a-InGaZnO4 at a low density of 5.53 g/cm³, O atom (bonded to 3 In and 1 Ga; 3.10 Å from the defect) at an O vacancy holding one H (charge -1; as H on metal; the missing O was bonded to 4 In; nearest metals In at 1.9 Å, In at 2.0 Å, In at 2.5 Å, In at 2.7 Å and Ga at 3.6 Å) by DFT-r2SCAN (remark: not checked against measurements; a learned potential made the glass; metals trap two of the electrons, and in HSE06 such forms are almost never as stable as charge +1; includes a lasting rearrangement of the glass; without the cell's charged background, about 0.2 eV higher per unit of positive charge; with the core hole its sign may differ) -> O 1s BE shift (initial state only) vs. mean O BE of the defect-free film -0.19 eV, ΔEB(O 1s, initial state) with respect to the same site in the defect-free cell -0.03 eV